an unsupported (10-10) nanosheet of 6 cation layers taken from the wurtzite polymorph of AlN (P6_3mc) (3×2 cell, bare, doped with 1 In for Al per 92 Å² cell, dopants in the second cation layer) was studied in r2SCAN+rVV10 (remark: this method missed its lab check), where its segregation energy of indium relative to the middle of the film, negative if favourable equals -0.135 eV per In.